DFT results

PET-OMat-S (machine-learned potential) gives monoclinic ordered Zn0.25Hg0.25Cd0.5Te (C2) an enthalpy of mixing ΔH_mix from the I-42d end members ZnCdTe2 and HgCdTe2 of 2.075 meV/atom.